First-principles data

4H-silicon carbide, carbon–silicon divacancy ($\mathrm{V_{C}}$–$\mathrm{V_{Si}}$), 4H polytype, charge -1, spin 1/2, on the quasi-cubic site of C and the quasi-cubic site of Si, about Cs symmetry, nucleus: Si with 4 C at 1.81 to 1.91 Å, 3.67 Å from the atom with the most spin, mean of 2 alike by r2SCAN on HSE06 geometries => spin density integrated over the atom's Voronoi cell 0.001 electrons
silicon, substitutional zinc ($\mathrm{Zn_{Si}}$), charge -1, spin 1/2, about Cs symmetry, nucleus: Si with 3 Si at 2.34 to 2.35 Å and 1 Zn at 2.50 Å, with the most spin by HSE06 => spin density integrated over the atom's Voronoi cell 0.310 electrons, s contribution to the site's PAW-sphere spin magnetisation 0.017 electrons, p-orbital spin population in the atom's PAW sphere 0.124 electrons, N$_{d}$↑ − N$_{d}$↓ in the atom's PAW sphere 0.001 electrons